1. Cs2WO4 [Pnma]: r2SCAN volume 23.5 Å³/atom
2. ZnCrO4 [Cmcm]: r2SCAN volume 11.9 Å³/atom
3. InAlO3 [P63/mmc], (10-12) surface: r2SCAN+rVV10 surface energy 1.69 J/m2
4. three-coordinate oxygen vacancy neighboring titanium in HfO2 at a relative chemical potential Δμ(O) of −3 eV: VASP (HSE06 single points, Freysoldt) depth of the first electron 2.26 eV, correlation energy U 0.222 eV, binding energy 0.456 eV
5. NiSn17Se36 [P-3m1]: r2SCAN+rVV10 energy of formation -0.43 eV/atom
6. fluorite-type NiSi2: r2SCAN+rVV10 density 4.91 g/cm³, energy above competing phases -34 meV/atom, cohesive energy 5.21 eV/atom, states at Fermi level 0.27 per eV per atom; vs experimental value: density 4.859 g/cm³ (C1, X-ray)
7. La3Cu4Ge4(114) slab [Immm]: PET-MAD (on structures that it relaxed, not DFT) barrier to splitting gaseous H2 by a learned potential, which relaxed the structures 0.00 eV
8. NdVO4 [I4_1/amd]: PBEsol density 5.00 g/cm³
9. Sm3ReO8 [P2_1/c]: HSE06 (remark: 4f levels left out) calculated band gap 3.05 eV
10. NdRh2Ge2(001) slab [I4/mmm]: PBE adsorption energy of C by PBE 3.46 eV
11. negatively charged NV center in diamond at a strain of (−0.28%, −0.28%, +0.14%): ΔSCF r2SCAN zero-phonon line 1.896 eV
12. Ag2PdO2(015) slab [Immm]: r2SCAN+rVV10 surface energy 0.97 J/m2